Computed values

- Cu2SnTe3 (Cmc21), +2% biaxial strain in the (001) plane: DFT (r2SCAN) lattice constant a 13.20 Å, lattice constant b 7.605 Å, lattice constant c 7.067 Å, density 5.884 g/cm³, mean distance to the nearest neighbour 2.631 Å, shortest distance from Te to its first shell of neighbours 2.593 Å [experimental value: unstrained Cu2SnTe3 (phase not stated): density 6.31 g/cm³ (X-ray)]
- Ir3 Ru1 (Pm-3m, cubic): vdW-DF density of states within about 0.2 eV of the Fermi level 1.058 states/eV per atom
- Co2 Pt1 Si2 Ti1 (P-4m2, tetragonal), on the lattice of Co2PtNiSi2: DFT (LDA) calculated band gap 0.00 eV
- Cu2 Ga1 Pd1 Sc4 (R-3m, rhombohedral): DFT (LDA) density of states within about 0.2 eV of the Fermi level 0.773 states/eV per atom
- Zn2CrO4 (C2/c), on the lattice of Zn2WO4: DFT (PBEsol) largest spin moment on one atom 1.714 μB
- GaVO4 (gallium vanadate) (Pnc2, orthorhombic): DFT (PBEsol) (remark: doubtful) hole mass (harmonic mean over directions) 2.455 m_e
- LiAg2TaSe4 (I-4): DFT (r2SCAN) formation energy -0.68 eV/atom
- CSe2 (carbon diselenide) (P4_2/mnm, tetragonal), at 1.5 GPa: DFT (LDA) volume 24.1 Å³/atom
- C2H8ClNOGe (P-1, triclinic), at 4.5 GPa: HSE06+D3 longest distance from H to its first shell of neighbours 1.502 Å, change in volume -23.69 %
- Ga4Se3S (P63mc), at 6 GPa: HSE06+D3 calculated band gap 1.48 eV
- C1 Si5 (R32, rhombohedral): GAM volume 16.0 Å³/atom
- Al2 S4 Te1 (C2/m, monoclinic), +1.5% shear strain between [010] and [100]: DSH calculated smallest direct gap 3.110 eV